Computed values

HSE06 run on triclinic AuCuF4 [P-1], (100) facet, terminated by half a plane of Cu, with F beneath, from the bulk band edges finished: electron affinity = 5.3 eV
HSE06 run on monoclinic CrCaBaF7 [P2/c], (001) facet, terminated by 3 F, with Ba beneath, from the bulk band edges finished: electron affinity = 1.4 eV
r2SCAN run on cubic U3SrK4O12 [Im-3m], (100) facet, K4O2-terminated, with O beneath, from the bulk band edges finished: electron affinity = 1.9 eV
r2SCAN run on monoclinic MgBiO3 [P21/c], (010) facet, O-terminated, with 2 O beneath, from the bulk band edges finished: electron affinity = 4.2 eV
HSE06 run on monoclinic NbBaF7 [P21/m], (001) facet, F-terminated, with F beneath, from the bulk band edges finished: electron affinity = 4.0 eV
r2SCAN run on SrPt2S4 [P21/m], (001) surface, ending in half a plane of Sr2S2 over S, from the bulk band edges finished: electron affinity = 2.3 eV
r2SCAN run on monoclinic VBiPbO5 [C2/m], (110) facet, Bi-terminated, with O beneath, from the bulk band edges finished: electron affinity = 2.6 eV
HSE06 run on orthorhombic BaVO5SeF [Pbca], (100) facet, O-terminated, with V beneath, from the bulk band edges finished: electron affinity = 3.4 eV
HSE06 run on tetragonal Ga3CuAs2Se2 [P-4m2], (114) facet, Ga3CuAs2Se2-terminated, with Ga3CuAs2Se2 beneath, from the bulk band edges finished: electron affinity = 4.3 eV
HSE06 run on manganese aluminum oxide spinel [Fd-3m], (100) facet, terminated by half a plane of Mn, with 2 O beneath, from the bulk band edges finished: electron affinity = 1.4 eV
r2SCAN run on monoclinic Cu2KH3Se2O10 [C2/m], (11-2) facet, terminated by half a plane of O, with HO (out of HO2), CuHSeO2 (out of KCuHSe2O2), HO (out of HO2), half a plane of O and Cu beneath, from the bulk band edges finished: electron affinity = 6.1 eV
HSE06 run on rhombohedral BiCaO3 [R3], (11-20) facet, O-terminated, with O and O beneath, from the bulk band edges finished: electron affinity = 4.0 eV
HSE06 run on orthorhombic lithium metatantalate [Pnma], (001) facet, terminated by O (out of 3 O), with half a plane of Li, Ta, 3 O, 2 O (out of 3 O) and Ta beneath, from the bulk band edges finished: electron affinity = 5.4 eV
HSE06 run on monoclinic barium trimolybdate [P21/c], (10-1) facet, terminated by 2 O, with O, Mo, MoO, O, half a plane of O, Ba, O, Mo, 2 O, O, 2 O, O and Mo, pattern: 1 of 2 that end so beneath, from the bulk band edges finished: electron affinity = 5.7 eV
HSE06 run on BaMg2P2 [P-3m1], (0001) surface, ending in half a plane of Ba over P, from the bulk band edges (remark: The ionisation energy lies outside the usual range, so it may be wrong) finished: electron affinity = -0.1 eV
r2SCAN+rVV10 run on Pb2(HF2)(PF6)F2 [P-1], (111) surface, ending in 3 F over PbF, from the bulk band edges finished: electron affinity = 2.4 eV